DFT results

[r2SCAN+rVV10] trigonal ordered PtS1.5Se0.25Te0.25 [P3m1]: density of states within about 0.4 eV of the Fermi level = 0.194 states/eV per atom
[HSE06 hybrid DFT] Ca2Ir3PdGe4 [P-4m2], neutral O interstitial, 30-atom cell: density of states within about 0.4 eV of the Fermi level = 0.370 states/eV per atom
[HSEsol] orthorhombic Sc2CuSi3 [Fmmm], Y_Sc defect (next to 2 Cu and 10 Si), 1 out of 12: density of states within about 0.4 eV of the Fermi level = 0.259 states/eV per atom
[r2SCAN-L] hexagonal Ni3Sn [P6_3/mmc], Ag_Sn defect, 1 out of 6: density of states within about 0.4 eV of the Fermi level = 1.150 states/eV per atom
[DFT (PBEsol)] Ta3TiVC5 [R3m], neutral C vacancy (site 4 of 5), 40-atom cell (remark: doubtful: the cell may not be fully relaxed): density of states within about 0.4 eV of the Fermi level = 0.385 states/eV per atom
[r2SCAN+D3(BJ)] orthorhombic tungsten(IV) sulfide (WS2) [Pmn2_1]: density of states within about 0.4 eV of the Fermi level = 0.273 states/eV per atom
[WC] monoclinic AuSn3Sb [P2_1/c]: density of states within about 0.4 eV of the Fermi level = 0.432 states/eV per atom
[DFT (PBEsol)] hexagonal TiPdIn [P-62m]: density of states within about 0.4 eV of the Fermi level = 0.758 states/eV per atom, shear modulus (Hill average) = 51.84 GPa, Young's modulus (Hill average) = 138.1 GPa, elastic constant C11 = 229.6 GPa, elastic constant C12 = 116.1 GPa, elastic constant C13 = 107.5 GPa
[HSE06 hybrid DFT] trigonal Ta4Mo4Si4BC11 [P3m1]: density of states within about 0.4 eV of the Fermi level = 0.308 states/eV per atom
[DFT (PBEsol)] Rb2LiVF6 [Fm-3m], Ni substituting for V, 1 in 4 (remark: doubtful: the average over energy may be far from the value at the Fermi level itself, and can even change the other way): density of states within about 0.4 eV of the Fermi level = 0.331 states/eV per atom
[DFT-LDA] hexagonal Mg2RhGa [P6_3/mmc], Pb_Ga defect, 1 out of 8: density of states within about 0.4 eV of the Fermi level = 0.520 states/eV per atom
[HSE06 hybrid DFT] orthorhombic Sr4Mg2In6Al7Cd [Amm2], middle dopant pair: density of states within about 0.4 eV of the Fermi level = 0.227 states/eV per atom
[vdW-DF-cx] NbRhCu4 [F-43m]: density of states within about 0.4 eV of the Fermi level = 0.417 states/eV per atom
[DFT (PBEsol)] monoclinic La5Sn2O12 [C2/m], Al_Sn defect, 1 out of 4: density of states within about 0.4 eV of the Fermi level = 0.837 states/eV per atom
[r2SCAN+D3(BJ)-ATM] trigonal Hf2TiSe3Te3 [P3m1] (remark: doubtful): density of states within about 0.4 eV of the Fermi level = 0.241 states/eV per atom
[HISS] TiCo6P4 [P-6m2], C substituting for P (6-fold site), 1 in 12: density of states within about 0.4 eV of the Fermi level = 0.269 states/eV per atom
[r2SCAN+SOC] cubic MgRhPdZn [F-43m], Ca_Mg defect, 1 out of 8: density of states within about 0.4 eV of the Fermi level = 0.293 states/eV per atom
[MS0] hexagonal ordered Nb2BSn0.5Ge0.5 [P-6m2]: density of states within about 0.4 eV of the Fermi level = 0.448 states/eV per atom
[OFR2] trigonal Zr6GeSb2 [P31m], Zr_Sb^{0} defect, 27-atom host supercell: density of states within about 0.4 eV of the Fermi level = 0.723 states/eV per atom
[DFT (PBEsol)] cubic Fe13Ge3 [Pm-3m]: density of states within about 0.4 eV of the Fermi level = 0.974 states/eV per atom, spin polarisation near the Fermi level = -1.06 %, largest spin moment on one atom = 2.477 μB
[DFT (PBEsol)] tetragonal ordered Sr1.5Ca0.5Zn [P4/mmm], Vac_Ca^{0} defect, 24-atom host supercell: density of states within about 0.4 eV of the Fermi level = 0.906 states/eV per atom
[r2SCAN meta-GGA] tetragonal Hf7C2N5 [I4/mmm], Mo_Hf defect (site 3 of 4), 14.3% Mo-doped: density of states within about 0.4 eV of the Fermi level = 0.305 states/eV per atom
[DFT (PBEsol)] trigonal Pt4Cu3Al3 [P3m1], Vac_Pt^{0} defect (next to 4 Al and 4 Cu), 30-atom host supercell: density of states within about 0.4 eV of the Fermi level = 0.373 states/eV per atom
[r2SCAN-L] A15 Nb3Ir, Pb_Nb defect, 1 out of 24: density of states within about 0.4 eV of the Fermi level = 0.734 states/eV per atom
[DFT (PBEsol)] monoclinic Sn2SiGe4C [Pm]: density of states within about 0.4 eV of the Fermi level = 0.192 states/eV per atom, energy of mixing from Sn2Ge5C and Sn2Si5C in the Pm structure = -14.94 meV/atom
[HSE12] gamma2-Mn5Al8 [R3m]: density of states within about 0.4 eV of the Fermi level = 0.339 states/eV per atom, spin polarisation near the Fermi level = -26.98 %, largest spin moment on one atom = 3.741 μB
[HSE06 hybrid DFT] Nb2Mo4IrRh [Pm]: density of states within about 0.4 eV of the Fermi level = 0.791 states/eV per atom
[BEEF-vdW] SrMg2Y [P4/mmm], neutral Y-on-Sr antisite, 32-atom cell: density of states within about 0.4 eV of the Fermi level = 0.993 states/eV per atom
[SOGGA] orthorhombic Ba2Au4AgZn3 [C222], In_Zn defect (4-fold site), 1 out of 9: density of states within about 0.4 eV of the Fermi level = 0.434 states/eV per atom
[BEEF-vdW] tetragonal LaIr2Zn2B [P4/mmm], Y_La defect, 1 out of 4: density of states within about 0.4 eV of the Fermi level = 0.330 states/eV per atom
[r2SCAN+rVV10] Fe3Pt4Ni [Pmma], Cu substituting for Fe (site 2 of 3), 1 in 12 (remark: doubtful: the cells may differ in a second way, such as a distortion that only some of them made, so their differences needn't come from the stated change): density of states within about 0.4 eV of the Fermi level = 0.582 states/eV per atom
[HSE06 hybrid DFT] γ-Nb4N3, Ce_Nb defect (4-fold site), 25% Ce-doped: density of states within about 0.4 eV of the Fermi level = 0.540 states/eV per atom